Computed values

Compound  Symmetry  System  Theory  Remark  Substitution energy [eV]
hexagonal InAl2P2As  P6_3mc  Si_As, on 1 of 8 sublattice sites  PBEsol  -  1.3
hexagonal Hf4ZnInC2  P-6m2  Cd_In, on 1 of 4 sublattice sites  LDA  doubtful: it includes the strain energy of another functional's geometry  0.8
TiBi4  C2/c  Hf substituting for Ti, 1 in 6  HSE06  -  0.2
monoclinic CaAg6Al6  C2/m  In_Ag (site 3 of 3), on 1 of 12 sublattice sites  PBEsol  doubtful  0.8
tetragonal ZrTa2N  P4/nmm  O_N, on 1 of 8 sublattice sites  OFR2  doubtful: it includes the strain energy of another functional's geometry  -1.1
tetragonal BaHfN2  P4/nmm  Ta_Hf, on 1 of 8 sublattice sites  r²SCAN+rVV10  -  1.5
hexagonal MgYPt2P2  P6_3/mmc  Lu_Y, on 1 of 6 sublattice sites  PBEsol  -  0.4
CdSnPAs  I212121  Ge substituting for As, 1 in 10  HSE06  -  1.6
Ag2ZnSnS4  I-4  Ge substituting for Sn, 1 in 4  HSE06  doubtful: it includes the strain energy of another functional's geometry  0.1
tetragonal Fe2MnSnN  P4/mmm  Co_Fe, on 1 of 12 sublattice sites  PBEsol  doubtful  0.0
FeCu2Al4  I4/mmm  Si substituting for Al, 1 in 20  HSE06  -  0.1
Ba4B2N4O  Cmce  Ga substituting for B, 1 in 8  PBEsol  -  3.6
CuBS2  I-42d  Co substituting for Cu, 1 in 8  MACE-MPA-0 (machine-learned potential)  -  0.6
D019 Ti3In  P6_3/mmc  Pb_Ti, on 1 of 18 sublattice sites  r2SCAN  -  0.7
rhombohedral CaY2Al9  R-3m  Sr_Y, on 1 of 8 sublattice sites  vdW-DF3-opt1  doubtful: it includes the strain energy of another functional's geometry  0.9
trigonal LN  -  Pt_Nb, on 1 of 8 sublattice sites  r2SCAN  -  9.8
Pd2B  Pnnm  Zn substituting for Pd, 1 in 16  OFR2  doubtful: it includes the strain energy of another functional's geometry  1.1
triclinic Cu2ZnSnS3Se  P1  O_S (site 2 of 3), on 1 of 12 sublattice sites  MACE-MPA-0+D3(BJ) (machine-learned potential)  -  -0.7
orthorhombic CuAlSTe  I2_12_12_1  Cl_S, on 1 of 8 sublattice sites  PBEsol+D3(BJ)  doubtful: it includes the strain energy of another functional's geometry  1.6
TiRh3  P63/mmc  Fe substituting for Rh, 1 in 18  r²SCAN+rVV10  -  0.6
tetragonal Nb5Cu4Si4  I4/m  Pd_Cu, on 1 of 12 sublattice sites  PET-OMat-S (machine-learned potential)  -  -0.6
monoclinic P2WO8  C2/m  As_P (site 2 of 2), on 1 of 8 sublattice sites  BEEF-vdW  doubtful: it includes the strain energy of another functional's geometry  4.2
Ta2NbVN4  P-6m2  Fe substituting for V, 1 in 4  WC  doubtful: it includes the strain energy of another functional's geometry  2.9
rhombohedral FeCo2NiSe6  R3  Zn_Co (site 1 of 2), on 1 of 6 sublattice sites  PET-OMat-S (machine-learned potential)  -  0.2
tetragonal Pd5ZnBi  P4/mmm  Sb_Bi, on 1 of 4 sublattice sites  mBEEF  -  -0.9
tetragonal zirconium orthosilicate (ZrSiO4)  I4_1/amd  S_O, on 1 of 32 sublattice sites  r²SCAN+D3(BJ)-ATM  doubtful: the cell isn't fully relaxed  5.3
tetragonal La3TiPd12  P4/mmm  Hf_La (site 1 of 2), on 1 of 6 sublattice sites  r2SCAN  -  -0.2
tetragonal ordered Hf0.75Zr0.25C  P4/mmm  Nb_Hf (site 1 of 2), on 1 of 12 sublattice sites  OFR2  doubtful: it includes the strain energy of another functional's geometry  0.7
Ga4As3Sb  Pmm2  Se substituting for As (site 1 of 2), 1 in 12  HSE06  doubtful: it includes the strain energy of another functional's geometry  0.7
Cd6ZnS2Se5  R3m  Ga substituting for Cd (site 1 of 6), 1 in 24  HSE06  doubtful  1.0
orthorhombic ZrIBr2  Cmcm  S_Br, on 1 of 16 sublattice sites  r²SCAN+D3(BJ)+SOC  doubtful: it includes the strain energy of another functional's geometry  -0.2
rhombohedral In4Al3PAs6  R3m  Sn_In (site 1 of 4), on 1 of 12 sublattice sites  PET-OMat-S (machine-learned potential)  -  0.6